ωB97M-V//ωB97X-D3(BJ) run on gaseous AlMe(SH), name: methyl(sulfanyl)aluminium finished: weight of Al-centered 3s orbitals in the relaxed anion's excess-electron orbital = 40 %, weight of Al-centered 3p orbitals in the relaxed anion's excess-electron orbital = 31 %, weight of S-centered 3p orbitals in the relaxed anion's excess-electron orbital = 9 %, weight of C-centered 2p orbitals in the relaxed anion's excess-electron orbital = 8 %, fraction of the relaxed anion's excess-electron orbital outside the occupied free-atom shells = 8 %, rms radius of the anion orbital holding the extra electron after geometry relaxation = 2.2 angstrom
ωB97M-V//ωB97X-D3(BJ) run on gaseous AlMe(CF3), name: methyl(trifluoromethyl)aluminium finished: weight of Al-centered 3s orbitals in the relaxed anion's excess-electron orbital = 38 %, weight of Al-centered 3p orbitals in the relaxed anion's excess-electron orbital = 37 %, weight of C-centered 2p orbitals in the relaxed anion's excess-electron orbital = 10 %, fraction of the relaxed anion's excess-electron orbital outside the occupied free-atom shells = 6 %, rms radius of the anion orbital holding the extra electron after geometry relaxation = 2.0 angstrom